Calculated properties

When Li2CeNdO2Te2 (P4mm, No. 99) is calculated with r²SCAN, the electron effective mass in the ab plane is 6.2 mₑ and the electron m* (∥ c) is 3.3 mₑ.

When CaV2O(PO4)2 (Pnma, No. 62) is calculated with r2SCAN+U, the formation enthalpy is -2.79 eV/atom.